Computed values

We ran GGA-PBEsol on LiCaCrF6 [P-31c] (no spin) and found that its computed band-gap energy is 0.00 eV. We ran GGA-PBE on LaBiAl2O6 [R32, #155] and found that its computed band-gap energy is 2.68 eV. When LuGa2AlSe6 [R3, #146] is calculated with GGA-PBE, the computed band-gap energy is 0.22 eV. We ran GGA-PBEsol on ScInAlN3 [Imm2, #44] and found that its computed band-gap energy is 1.86 eV. In experiments on unstrained TaN (ε, hexagonal, P-62m), the band gap is 0 eV (a metal, no gap). We ran PBE0@PBE on tantalum nitride (TaN) [I41md, #109] (+2% biaxial strain in the (001) plane) and found that its computed band-gap energy is 1.70 eV. We ran LDA (VWN) on AuCd [Pm-3m, #221] (on the lattice of AuZn) and found that its computed band-gap energy is 0.00 eV. We ran PBE0@PBE on zirconium tetrachloride (ZrCl4) [P2/c, #13] and found that its computed band-gap energy is 5.92 eV. When thortveitite-type Cd2As2O7 [C2/m] (+0.75% biaxial strain in the (001) plane) is calculated with HSE06@PBE, the computed band-gap energy is 3.20 eV. When Zr12MnCoTe4 [P-62m, #189] is calculated with GGA-PBE, the computed band-gap energy is 0.00 eV. We ran GGA-PBEsol on V2Nb [P-3m1] and found that its computed band-gap energy is 0.00 eV. When ScGa2Al2N5 [Cm] is calculated with GGA-PBE, the computed band-gap energy is 2.05 eV. When Mo4GaSe8 [F-43m, #216] (-1.6% biaxial strain in the (001) plane) is calculated with GGA-PBE, the computed band-gap energy is 0.00 eV. Measurements on unstrained BiSeBr (Pnma) find an optical gap of 1.54 eV (light polarised E perpendicular to c). When BiSeBr [Pnma] (on the lattice of BiSBr) is calculated with HSE06@PBE, the computed band-gap energy is 1.94 eV. When monoclinic NaOH [P21/m] is calculated with GW (G0W0 from PBE), the computed band-gap energy is 5.87 eV. When SbGaN2 [P3m1] is calculated with GW (G0W0 from PBE), the computed band-gap energy is 0.52 eV. When unstrained TiO2 (rutile, P42/mnm) is measured, the band gap is 3.1 eV. When rutile (titanium dioxide) (-0.5% biaxial strain in the (001) plane) is calculated with HSE06 hybrid DFT, the computed band-gap energy is 3.32 eV. When ordered Mg0.2Cd0.8Se [I-4m2, #119] (+2% uniaxial strain along [110], other dimensions held) is calculated with GGA-PBEsol, the computed band-gap energy is 0.74 eV. We ran HSE06@PBE on Zn2GeSiN4 [P21] (+4.5% shear strain between [001] and [010]) and found that its computed band-gap energy is 4.09 eV. Measurements on BaCuSF (P4/nmm) find a band gap of 3.2 eV (298 K, bulk sample, undoped). We ran PBE0 on barium copper sulfur fluoride (BaCuSF) [P4/nmm, #129] (on the lattice of BaCuSeF) and found that its computed band-gap energy is 3.42 eV. In experiments on ZnS (F-43m), the band gap is 3.8 eV (cubic, single crystal). When zinc-blende ZnS [F-43m, #216] is calculated with GW (G0W0 from PBE), the computed band-gap energy is 3.39 eV. When a sheet of ordered In0.5Ga0.5S is calculated with PBEsol+SOC, the computed band-gap energy is 2.03 eV. We ran PBE+D3 on ordered In0.5Ga0.5Te [P63mc, #186] (remark: doubtful: the gap is so narrow that the bands may be crossed or inverted) and found that its computed band-gap energy is 0.14 eV. We ran r2SCAN meta-GGA on TiVO4 [Pmmm, #47] (-1.5% biaxial strain in the (001) plane) and found that its computed band-gap energy is 0.00 eV. When WOSe [P-6m2, #187] (-1.5% uniaxial strain along [0001]) is calculated with mBJ, the computed band-gap energy is 0.00 eV.